formula  space group  method  remark  electron effective mass [m_0]
Cd4Mg3ZnSe3Te5  Pm  PBEsol  -  0.10
Cd4S4TeZn  I-4m2  AM05  doubtful: the pseudopotential, basis or grid may have caused an error  0.10